Calculated properties

formula; case; method; remark; result
cleavage of the Si–Si bond in the Si cluster model Si(SiH3)(OH)2-SiH3 by aqueous OH⁻; 1 extra explicit H2O, 1 M etchant, associative mechanism; DLPNO-CCSD(T)/CBS//B3LYP-D4 plus ωB97M-V/SMD solvation; "this method missed its lab check; with so few waters the separated reactants lie too high, so the etchant seems too reactive"; "G(reactant complex) − G(separated reactants) at 25 °C -29.9 kJ mol⁻¹; free energy of activation from the separated reactants to the first transition state at 25 °C (Si–O bond formation with 2 hydrogen transfers) 20.2 kJ mol⁻¹; G(first intermediate, adduct) − G(separated reactants) at 25 °C -20.2 kJ mol⁻¹; ΔG(TS2, Si–Si cleavage) vs. separated reactants at 25 °C -9.4 kJ mol⁻¹; ΔG(separated reactants → Int2) at 25 °C, with the bond cleaved and a new substituent on the central atom -45.7 kJ mol⁻¹; free energy of the third activated complex (H transfer) relative to the sum of the individual reactant free energies at 25 °C -33.9 kJ mol⁻¹"
amorphous mixed oxide of indium, gallium and zinc in the atomic proportions 3:2:1; "O atom (bonded to 2 In and 1 Ga; 2.70 Å from the defect) at interstitial H (charge -1; as a hydroxyl; nearest metals In at 2.5 Å, In at 2.6 Å, Ga at 2.6 Å, In at 2.6 Å and In at 2.8 Å)"; DFT (r2SCAN); "not checked against measurements; a learned potential made the glass; it may ionize in a larger cell; metals trap two of the electrons, and in HSE06 such forms are almost never as stable as charge +1; without the cell's charged background, about 0.2 eV higher per unit of positive charge; with the core hole its sign may differ"; "initial-state chemical shift of the O 1s binding energy from its mean in the defect-free film -0.34 eV; ΔE_B(O 1s, initial state) with respect to the same site in the defect-free cell -0.17 eV"
gas-phase dissociative electron attachment e⁻ + NbCl4(OiPr) → NbCl3(OiPr)⁻ + Cl; -; ωB97M-V//ωB97X-D3(BJ); not checked against measurements; thermodynamic energy threshold E_thr at 0 K 1.14 eV
product-complex minimum on the gas-phase potential energy surface for the protolysis Rh(CH2CHCH2)3 + CH3SH → Rh(CH2CHCH2)2(CH3S) + CH3CHCH2; calculated as a singlet; ωB97X-D3(BJ); -; "H–C distance (bond formed in the reaction) 1.10 angstrom; bond order (Mayer) of the H–C bond formed on going from reactants to products 0.96"
fluorinated monoclinic HfO2(001) surface with 7.6 bridging fluorine atoms per square nanometre; recoil ejection of HfF2 from the surface, 15.49 eV outward normal kick, whole HfF2 moiety with shared ligands, anchored by 4 Hf-O and 2 F-Hf bonds, Hf 1.13 Å below the highest atom, 1.06 nm² cell, 0 K, 1 trajectory; r2SCAN molecular dynamics; may be off, as the trajectory didn't conserve energy well; "θ of ejected HfF2O (from the normal, on clearing the surface) 51 degrees; lateral center-of-mass kinetic energy of HfF2O upon detachment from the surface 0.79 eV; E_kin (rot. + vib.) of the outgoing HfF2O as it escapes the surface 0.82 eV; instantaneous kinetic energy of the substrate atoms as the HfF2O breaks clear 3.13 eV; Δr_max of the slab atoms as the ejected HfF2O comes clear 0.67 angstrom"
gaseous Al(CF3)3; name: tris(trifluoromethyl)aluminium; binary-encounter-Bethe (BEB) theory on G0W0 levels//ωB97X-D3(BJ); not checked against measurements; "total electron-impact ionization cross section at 200 eV 15.6 Å²; total electron-impact ionization cross section at 500 eV 10.4 Å²; total electron-impact ionization cross section at 1000 eV 6.63 Å²"
ferroelectric orthorhombic (Pca2_1) Hf0.5Zr0.5O2(001) sandwiched between short-circuited Si-terminated CoSi2(001) electrodes; 8 cation planes thick, ordered alloy, fluorite-type CoSi2 strained to fit the film, abrupt single-domain model, polarization counted from cubic fluorite, with 1/2 O added and 1/2 H added for each outermost cation at its top interface, polarized away from the top interface; RPBE on r2SCAN+rVV10 geometries; "not checked against measurements; the electrode is strained by up to 5.1%; an electrode reconstructed"; electric field across the film thickness (negative when opposing the polarisation) -4.1 MV/cm
ALD surface step Al(CH3CH(CH2)CH3)F2* → AlF2* + CH3CH(CH2)CH3* on the Al/Ru-terminated RuAl(110) slab; -; r2SCAN+rVV10//rev-vdW-DF2; "the same calculation in rev-vdW-DF2 missed its lab check; the slab's lower magnetic state isn't used"; "activation barrier relative to the adsorbed reactant 0.10 eV; TS energy vs. gas-phase reactant -2.11 eV"
cyclic surface species cyclo[CCHCHCHCHCH] on the mixed silicon/titanium-terminated Ti5Si3(0001) face; -; r2SCAN+rVV10//rev-vdW-DF2; "the same calculation in rev-vdW-DF2 missed its lab check; run without spin, with rev-vdW-DF2's change with spin added; the program warned about an electronic state"; E_form using CH4 gas and H2 gas as references 5.84 eV
clean (11-20)-oriented InN surface; "reaction C3H8(g) → CH(CH3)2* + H* (dissociative adsorption; CH(CH3)2 goes to the In atom and H to the N atom) at two bonded surface atoms (bare In and bare N), A = 1.40 nm² per surface cell"; rev-vdW-DF2//r2SCAN+rVV10; not checked against measurements; "energy of adsorption before reaction, with negative values for bound states -0.38 eV; E(product, best site found) − E(separated reactants) -0.93 eV"
single Ti adatom on bare C54-TiSi2(001); -; rev-vdW-DF2; "the same calculation in r2SCAN+rVV10 missed its lab check on barriers; the adatom is only metastable, as it can enter the surface; the adatom is metastable, as it's lower once it enters or rearranges the surface; it may sink or react before it hops; probably depends on the cell's size; the thin slab distorts; the surface is metastable, as it has a lower form"; lowest hopping diffusion barrier 0.357 eV
transition state of the gas-phase ligand exchange NbH3Cp2 + SiH2Cl2 → NbH2Cp2Cl + SiH3Cl; singlet PES; ωB97X-D3(BJ); -; "d(Nb–H) of the breaking bond 2.35 angstrom; Mayer bond index of the breaking Nb···H bond 0.18; d(Si–Cl) of the breaking bond 2.44 angstrom; Mayer bond index of the breaking Si···Cl bond 0.48; Nb-Cl distance (forming bond) 2.85 angstrom; BO_Mayer(Nb–Cl) of the forming bond 0.50"
SiO2-on-Si3N4 structure; "N atom (bonded to 3 Si at 1.68 to 1.77 Å; bonded to the added Si; 6.5 Å into the amorphous Si3N4 from the other interface) at interstitial Si (charge 0; 6.6 Å into the amorphous Si3N4 from the interface) in a stack"; HSE06 ΔSCF; "atoms' shifts narrowly missed their lab check; one small model of the interface; includes a wider rearrangement of the stack; a bond of the stack has broken; not converged with the cell's size"; N 1s binding energy shift with respect to the same atom without the defect -0.62 eV
alpha-quartz silicon dioxide; pair made of substitutional F on the O site and substitutional Hf on the Si site, lowest-energy configuration for each charge state; hybrid DFT (HSE06); not checked against measurements; "defect level E(+1/-1) − E_v, hydrostatic strain with ΔV/V₀ = -1.5% 5.157 eV; defect level E(+1/-1) − E_v, hydrostatic strain with ΔV/V₀ = +1.5% 5.083 eV; ε(+1/-1) − E_VBM at -2% biaxial (001) strain 5.219 eV; ε(+1/-1) − E_VBM at +2% biaxial (001) strain 5.003 eV; thermodynamic transition level (+1/-1) relative to the valence band maximum, uniaxial stress along [100] giving -1% strain, energetically preferred orientation 5.145 eV; thermodynamic transition level (+1/-1) relative to the valence band maximum, uniaxial stress along [100] giving +1% strain, energetically preferred orientation 5.086 eV"
Zr in place of one Ta atom 0.6 Å below the N-terminated ε-TaN(10-11) surface; -; RPBE on rescaled rev-vdW-DF2 geometries; the same calculation in rev-vdW-DF2 missed its lab check on pure metals; "E_f(Zr_Ta) with respect to solid Zr and Ta -1.43 eV; seg. energy (ref. like site at depth 3.7 Å, negative favors this site) -0.34 eV"
gaseous V(C12H18N)2 (C12H18N has SMILES c1c[cH-]c(CCN2CCCCC2)c1); from the crystal with space group P21/c, 2 formula units per primitive cell; rev-vdW-DF2; -; "dipole moment 0.86 D; average V-C bond distance 2.264 angstrom"
surface reaction SiH4(a) → SiH3(a) + H(a) on the Si termination of NbSi2(10-12) in the presence of 13.7 preadsorbed Si atoms per nm²; in-plane cell area 1.53 nm²; harmonic transition-state theory on r2SCAN+rVV10//rev-vdW-DF2; "the same calculation in rev-vdW-DF2 missed its lab check on clean surfaces' barriers; the layer has a lower arrangement that the search missed"; "200 °C forward rate constant, log10(k/s⁻¹) 5.8; 300 °C forward rate constant, log10(k/s⁻¹) 6.7; 400 °C forward rate constant, log10(k/s⁻¹) 7.3; log₁₀(k_−1/s⁻¹), reverse step, per site with θ = 1 for each reacting adsorbate, T = 300 °C -1.1; log10 of the reactive sticking coefficient at 300 °C -4.7"
intermediate complex in the ligand exchange MoH(O)2Cl + AlH3 → MoH2(O)2 + AlH2Cl in the gas phase; S = 0, its only reacting bonds being the original Mo–Cl and the newly formed Mo–H; ωB97X-D3(BJ); -; "Mo–Cl separation for the bond that undergoes scission in the reaction 2.29 angstrom; Mo-Cl Mayer bond order (bond broken by the reaction) 0.99; Al–H separation for the bond that undergoes scission in the reaction 4.50 angstrom; Al-H Mayer bond order (bond broken by the reaction) 0.00; Mo–H distance (bond formed in the reaction) 1.66 angstrom; bond order (Mayer) of the Mo–H bond formed on going from reactants to products 0.90"
bare Ta(110) slab; "surface Ta atom (bonded to H and 10 Ta; level with the adsorbate-free surface's top heavy atom; one of 2 alike) beside reacted SiHMe3 (split into C3H9Si (on Ta) and H (on Ta)), 0.81 nm⁻² coverage"; r2SCAN on r2SCAN+rVV10 geometries; other products may be lower; "atoms-in-molecules (AIM) charge on Ta in the ground state 0.10 e; net Bader charge of the core-ionized tantalum atom, core-hole charge included -0.60 e; initial-state Ta 4f7/2 CLS range over like atoms (max − min) 0.10 eV"
interstitial C near the interface of SiO2 on 4H-SiC(1-100); 6.2 Å into the 4H-SiC from interface 2, bonded to 1 C + 2 Si at charge +2, bonded to 4 Si at charge -2; hybrid DFT (HSE06); one site in one model; "net spin moment of the cell at charge 0 2 μ_B; nearest-neighbour distance of the C atom (C–C), q = 0 1.359 angstrom; atomic charge of C in the intrinsic atomic orbital basis, charge state 0 -0.64 e; max. Hirshfeld spin per atom (C, q = 0) 0.54 μ_B"
bare TiN(100); ordered monolayer of the sulfonic acid C8H18O3S (R-SO3H → RSO3* + ½ H2, R = octyl), 4.48 molecules per nm², 2 per cell; optB88-vdW on rev-vdW-DF2 geometries; not checked against measurements; average reaction energy per adsorbate (uncoated surface and gas as reference, negative = favourable) -3.69 eV
rutile TiO2 codoped with 2 Y_Ti and 1 W_Ti per 16 f.u.; most stable arrangement identified, P1 cell fully relaxed at 0 GPa; DD-PBE0 on r2SCAN+rVV10 geometries; "not checked against measurements; the rutile cell can't hold a distortion that may lower it"; calculated E_gap 3.22 eV
InAlP2:Sn (P-4m2, 12.5% of In sites, [Sn] = 1.4×10²¹ cm⁻³); ordered alloy, periodically repeated neutral dopants, lattice constants fixed at the undoped r2SCAN values, no SOC; HSE06 on r2SCAN geometries; not checked against measurements; "energy of the conduction-band valley at fractional position 0.21 along the Γ→Z line relative to the conduction-band minimum, undoped host 0.135 eV; change on doping in the energy of the conduction valley at 0.21 of the way from Γ to Z relative to the band edge -0.027 eV; energy of the conduction valley at R relative to the band edge in the undoped host 0.323 eV"
zircon (ZrSiO4); pair made of a vacancy on the O sublattice and an interstitial H atom, charge -2, spin 1/2, about C1 symmetry, nucleus: O with 1 Si at 1.72 Å and 2 Zr at 2.11 to 2.23 Å, 3.81 Å from the atom with the most spin; PBEsol on HSE06 geometries; -; "a_iso(¹⁷O) -18.8 MHz; ¹⁷O anisotropic hfi parameter (A∥ − a)/2 -1.81 MHz; net unpaired spin inside the atomic Voronoi polyhedron 0.015 electrons"
WO3 with an amorphous structure; one N2 molecule, most stable location in one simulation box, center-to-nearest-atom distance in undisturbed glass: 2.98 Å, shortest contact: N···O 2.84 Å; r2SCAN on r2SCAN+rVV10 geometries; "not checked against measurements; a learned potential made the glass; its cells are open ones, with large voids"; ΔE_sol (free gas → dissolved state, negative if exothermic) -0.11 eV
interstitial H near the interface of SiO2 on relaxed Si0.25Ge0.75(001); depth 1.0 Å in amorphous SiO2 measured from interface 2, bonds to 1 Ge and 1 Si in the +1 charge state and to 1 Si in the -1 state; hybrid DFT (HSE06); "one site in one model; its depth differs with its charge; this method missed its lab check"; "(+1/-1) charge transition level above the VBM of Si0.25Ge0.75 0.49 eV; E_C − E_t (+1/-1, Si0.25Ge0.75) 0.34 eV; (+1/-1) charge transition level above the a-SiO2 VBM 4.88 eV; E_c − E(+1/-1), amorphous SiO2 2.59 eV"
the reaction RhCl(PF3)2* → RhCl(PF3)* + PF3* on Rh(211); -; r2SCAN+rVV10//rev-vdW-DF2; "this method puts whole depositions too far uphill; a bond is so stretched that an adsorbate may be little more than its pieces; the slab's lower magnetic state isn't used"; reaction energy with each species adsorbed separately -0.50 eV
α-gallium(III) nitride; substitutional Pt on the Ga site, charge-neutral, N↑ − N↓ = 3; HSE06 (partly with r2SCAN force constants) + T-matrix; "not checked against measurements; leaves out scattering by the defect's spin or reorientation"; lowest resonance frequency in phonon scattering from the phase shifts, including broad resonances 2.3 THz
gaseous PtH2; name: platinum dihydride; G0W0@ωB97X-D3(BJ)//ωB97X-D3(BJ); not checked against measurements; "binding energy of the occupied level numbered 1 from the HOMO, degenerate sets counted once 8.8 eV; binding energy of the occupied level numbered 2 from the HOMO, degenerate sets counted once 9.8 eV; binding energy of the occupied level numbered 3 from the HOMO, degenerate sets counted once 10.5 eV; binding energy of the occupied level numbered 4 from the HOMO, degenerate sets counted once 13.5 eV; binding energy of the occupied level numbered 5 from the HOMO, degenerate sets counted once 13.5 eV"
antipolar orthorhombic (Pbca) Hf0.5Zr0.5O2 with Ba on 6.25% of the cation sites and Nb on 12.5% of the cation sites; stress-free, one quasi-random Hf13Zr13Nb4Ba2O64 cell; r2SCAN+rVV10; not checked against measurements; energy relative to the polar orthorhombic Pca2_1 phase -20.3 meV per formula unit
a-Ga-Zn-O (cation ratio Ga:Zn = 1:1); "Zn atom (bonded to 4 O; 3.33 Å from the defect) at interstitial H (charge -1; as a hydroxyl; nearest metals Zn at 2.3 Å, Zn at 2.4 Å, Ga at 2.6 Å, Zn at 2.9 Å and Ga at 2.9 Å)"; DFT (r2SCAN); "such values missed their lab check; a learned potential made the glass; metals trap two of the electrons; includes a lasting rearrangement of the glass"; "zinc-67 quadrupolar coupling C_Q 36.7 MHz; η_Q 0.76"
hydrogen-passivated silicon (111) surface; "reaction Ga(CH3)3(g) + H* → Ga(CH3)2* + CH4(g) (exchange with a surface group; the two bonds swap partners) at a surface Si atom, A = 1.15 nm² per surface cell"; r2SCAN+rVV10; not checked against measurements; "E_a (relative to the adsorbed state) 1.11 eV; transition state energy with respect to the isolated reactants 0.74 eV; E_a,rev (from adsorbed products) 1.81 eV; overall kinetic barrier for reaction and desorption (largest cumulative climb between any state and a later one) 1.11 eV"